Simulation summary

At the HSE06 on r2SCAN geometries level, an H on metal at an O vacancy holding one H (charge +1) in amorphous Ga-Zn-O with Ga:Zn = 1:2 (remark: such values missed their lab check, which had only other elements; a learned potential made the glass; some sites include a lasting rearrangement of the glass) shows an absolute ²H quadrupole coupling constant C_Q, averaged over 5 sites of 0.071 MHz, a minimum magnitude of the ²H quadrupolar coupling constant C_Q over 5 sites of 0.058 MHz, an unsigned quadrupolar coupling C_Q of the ²H nucleus, greatest value among 5 sites of 0.084 MHz and a 1σ variation over 5 sites in the unsigned ²H NMR quadrupolar coupling C_Q of 0.011 MHz. At the PBE0-D3(BJ)//ωB97X-D3(BJ) level, the gas-phase dissociation CoCl2(py) → CoCl2 + pyridine (py: pyridine) (remark: not checked against measurements) shows a bond dissociation energy D_0 of 1.34 eV. According to CCSD(T)//ωB97X-D3(BJ), gaseous WS2 (name: tungsten disulfide) (remark: not checked against measurements; a ground state's spin is unsure) has an AIE of 7.92 eV, an EA_v of 2.17 eV and an adiabatic electron affinity E_ea of 2.49 eV. According to r²SCAN, Zr on Hf's site in monoclinic HfO2 [P21/c] (charge 0) (remark: such values missed their lab check, which had only other elements; the frozen core may make Hf's shifts 10 to 20% too large) has a Hf 4f E_B(defective) − E_B(pristine) in the initial-state picture for an atom 3.3 Å from the defect centre of 0.00 eV, an initial-state E_B(defective) − E_B(pristine) for Hf 4f, averaged over 4 atoms 3.4 Å from the defect center of 0.00 eV, a Hf 4f E_B(defective) − E_B(pristine) in the initial-state picture for an atom 3.5 Å from the defect centre of 0.00 eV, a Hf 4f E_B(defective) − E_B(pristine) in the initial-state picture for an atom 3.6 Å from the defect centre of 0.01 eV and a Hf 4f E_B(defective) − E_B(pristine) in the initial-state picture for an atom 4.0 Å from the defect centre of -0.01 eV. At the transition-state theory on HSE06-D3(BJ)//r2SCAN+rVV10 level, the reaction H* + H* → H2(g) (recombinative desorption) at the two atoms of one dimer (Si-H and Ge-H) on Si(001)-(2×1):H (surface supercell of 2.36 nm²) (remark: r2SCAN+rVV10 missed its lab check on barriers; a higher saddle may lie on the way; other bonds change too; the surface rearranged as it relaxed) shows a log10 k (k in s⁻¹) at 400 °C of -3.1, a log10 k (k in s⁻¹) at 600 °C of 0.7, a log10 k (k in s⁻¹) at 800 °C of 3.1 and a log10 k (k in s⁻¹) at 1000 °C of 4.8. At the r2SCAN+rVV10//rev-vdW-DF2 level, CH2CC adsorbed on Si-terminated Mo5Si3(110) (remark: the same calculation in rev-vdW-DF2 missed its lab check) shows a formation energy w.r.t. CH₄(g) + H₂(g) of 4.37 eV. According to harmonic transition-state theory on optB88-vdW//rev-vdW-DF2, the reaction Ta(NH)F3* → Ta(NH)F2* + F* on N-terminated ε-TaN(10-11) (remark: the same calculation in rev-vdW-DF2 missed its lab check on barriers; an earlier saddle may be higher) has a log10 k_f(200 °C) in s⁻¹ of 9.1, a log10 k_f(300 °C) in s⁻¹ of 9.8, a log10 k_f(400 °C) in s⁻¹ of 10.4 and a log10 of the reverse reaction rate per site in s⁻¹ at unit coverages and 300 °C of 4.6. At the r2SCAN+rVV10 level, AlN(10-10), with one F on each top Al and one H on each top N, after adsorbing 4.3 HF per nm² (cell area 0.93 nm²) (remark: a rebuilt layer, which a real surface needn't reach) shows a mean QTAIM (Bader) atomic charge in the starting surface, surface Al subsequently bonded to 1 added F of 2.51 e, a post-modification mean Bader charge of surface Al bound to 1 added F of 2.53 e, a ⟨d(Al–N)⟩ of the intact back bonds before modification for surface Al bonded to 1 of the added F atoms of 1.882 Å and a mean bond distance from surface Al carrying 1 added F to its back-bonded N neighbors, intact bonds, after modification of 1.857 Å. According to RPBE-D3//r2SCAN+rVV10, SiHCl₃/β-Ga₂O₃(010) (clean surface) (non-dissociative adsorption, θ = 0.73 nm⁻²) (remark: not checked against measurements; the surface is metastable, as it has a lower form; at best metastable, as a reacted form is lower in r2SCAN+rVV10) has an E_slab+ads − E_slab − E_ads,free of -1.34 eV. At the B2GP-PLYP-D3(BJ)//ωB97X-D3(BJ) level, gaseous SiF3(Me-amd) (name: (N,N'-dimethylacetamidinato)trifluorosilane) (remark: not checked against measurements) shows a vertical IE of 8.94 eV and an AIE of 8.56 eV. At the RPBE//r2SCAN+rVV10 level, F-covered Ge(100) at 12.5 F atoms/nm², starting from the clean p(2×2) buckled-dimer surface (cell area 1.28 nm²) (remark: a rebuilt layer, which a real surface needn't reach; r2SCAN+rVV10 missed its lab check on level shifts) shows a shift of the vacuum level from the unmodified surface, relative to the potential deep in the slab of 2.48 eV. At the r²SCAN level, near-interface O vacancy in Al₂O₃/GaN(0001) (1.1 Å into the amorphous Al2O3 from interface 1, the Ga face, (0001), of GaN against Al2O3, total charge 0, reaction: the O vacancy + H2 → 2 H on its cations) (remark: one path at one site in one model; only H's modes are counted, with one too many at the saddle; not checked against measurements) shows a zero-point energy of the transition state minus that of the reactant state, with hydrogen of -0.015 eV, a change in forward barrier height due to zero-point energy, deuterated of -0.011 eV, a ZPE(transition state) − ZPE(final state) for hydrogen of 0.006 eV, a change in reverse barrier height due to zero-point energy, D case of 0.005 eV, a zero-point energy correction to the reaction energy, with hydrogen of -0.022 eV and a ZPE correction to the reaction energy (D) of -0.015 eV. According to RPBE//rev-vdW-DF2, the loss of one H atom from adsorbed C₂H₄ to the Ir(111) surface, leaving CH₂CH* and H*, at a carbon precoverage of 3.9 atoms per nm² (A = 1.03 nm²) (remark: not checked against measurements; the layer rearranges into a lower form than its reference; the search may have missed a lower arrangement of the layer) has a reaction energy with each species adsorbed separately of 0.21 eV. According to r2SCAN+rVV10, layered hexagonal (held flat) AlN with Ca on 25% of the cation sites and Hf on 25% of the cation sites (stress-free, one quasi-random Al24Ca12Hf12N48 cell) (remark: not checked against measurements) has a unit-cell parameter a of 3.577 Å and a lattice constant c of 4.485 Å. According to ωB97M(2)//PBE0-D3(BJ), the gas-phase reaction SiF3(NHEt) → SiF3(NH2) + C2H4 (remark: not checked against measurements) has a one-step enthalpy of the transition state relative to the reactants at 298 K of 313.4 kJ/mol. At the DD-r2SCAN level, an O vacancy in monoclinic IGZO [P2/m] (cation-ordered model, O sublattice site surrounded by 1 Ga + 3 In at 2.15 Å on average, spin moment 0 μB at charge +2 and 1 μB at charge +1, higher-energy local minimum at charge +1) (remark: one charge is never the lowest (negative U)) shows a (2+/+) CTL above the VBM of 3.42 eV and a (2+/+) CTL below the CBM of 0.66 eV. According to ωB97M-V//ωB97X-D3(BJ), the gas-phase electron-impact dissociative ionization e + ZrF(OH)₂ → ZrF(OH)⁺ + OH + 2e (remark: not checked against measurements) has a 0 K thermochemical threshold energy of 12.33 eV. According to LAK on r2SCAN geometries, an O atom (neighbours Ga at 1.85 Å (which has 3 O), Ga at 1.88 Å (4 O), Zn at 1.93 Å (4 O); 3.45 Å from the defect) at an O vacancy (charge +1; the missing O was bonded to 1 Ga and 2 Zn; nearest metals Ga at 1.8 Å, Zn at 2.0 Å, Zn at 2.7 Å, Zn at 2.8 Å and Zn at 2.8 Å) in amorphous Ga-Zn oxide (Ga:Zn = 1:5) (remark: a learned potential made the glass; this form is never the stable one in HSE06) has a s contribution to the local spin moment in the PAW sphere of 0.005 electrons and a p spin population ρ_p inside the atom's PAW sphere of 0.049 electrons. According to scalar-relativistic CCSD(T), an isolated neutral Cd–Os atom pair (b = 0 trajectory on the lowest electronic state found, as a function of relative translational energy) (remark: not checked against measurements; lacks spin-orbit coupling, which matters here) has a minimum approach distance at an energy of 1 eV of 2.235 Å, a minimum approach distance at an energy of 3 eV of 2.056 Å, a minimum approach distance at an energy of 10 eV of 1.800 Å, a minimum approach distance at an energy of 30 eV of 1.530 Å and a minimum approach distance at an energy of 100 eV of 1.235 Å. At the r2SCAN+rVV10 level, one triplet O2 molecule in organosilicate glass (SiCOH) with two methyl groups to three Si (modelled as Si27C18O45H54) (remark: not checked against measurements; the glass is a bond-switching model; the search can miss sites where the gas takes an electron or reacts) shows an E_sol (most stable site, vs. free gas, < 0 if bound, median of 5 cells) of -0.28 eV and an incorporation energy with zero-point correction at the most stable site (from the free gas, negative if exothermic, median over 5 cells) of -0.25 eV. According to transition-state theory on optB88-vdW//r2SCAN+rVV10, the reaction Mo(C6H6)2 → C12H11Mo* + H* (by C-H scission, on the surface's metal atoms) at a full inhibitor layer of aniline (bound by aniline → C6H6N* + ½ H2; 4.5 per nm²) on bare (100) face of TiN (in-plane cell area 1.78 nm², pressure of the gas 10 Pa) (remark: not checked against measurements; a spectator ligand has slipped on or left its metal; a structure isn't fully relaxed; assumes that the H is carried off; other bonds change too; with estimated vibrations) has a base-10 logarithm of the per-site net rate in s⁻¹ at 150 °C, assuming no competing reactions of -41.3, a base-10 logarithm of the per-site net rate in s⁻¹ at 250 °C, assuming no competing reactions of -33.4 and a base-10 logarithm of the per-site net rate in s⁻¹ at 350 °C, assuming no competing reactions of -28.0. At the optB88-vdW//rev-vdW-DF2 level, the reaction Rh(cyclo[CH2CHCHCHCHCH])(MeCp)* → Rh(MeCp)* + cyclo[CH2CHCHCHCHCH]* on Rh(111) (remark: the same calculation in rev-vdW-DF2 missed its lab check; the barrier may be too low, as DFT didn't follow the whole path; the barrier may be far too high, as the path may not begin at the reactant's lowest pose) shows a reaction barrier measured from the adsorbed reactant of 0.69 eV. According to HSE, the O–Sn complex (Oᵢ–Sn_Si) in quartz (silicon dioxide) [P3₂21] (charge +2, spin 1, about C1 symmetry, nucleus: Si with 4 O at 1.56 to 1.92 Å, 2.77 Å from the atom with the most spin) (remark: the isotropic part lacks core polarization) has a weakest principal silicon-29 hyperfine coupling of -5.96 MHz, an intermediate-magnitude principal value of the ²⁹Si hyperfine tensor of -6.14 MHz and a ²⁹Si principal hyperfine coupling constant of largest magnitude of -14.2 MHz. According to r2SCAN-D4//PBE0-D3(BJ), the gas-phase reaction [Al(OiPr)3]2 → 2 Al(OiPr)3 (remark: not checked against measurements) has an enthalpy of dissociation at 298 K of 286.1 kJ/mol.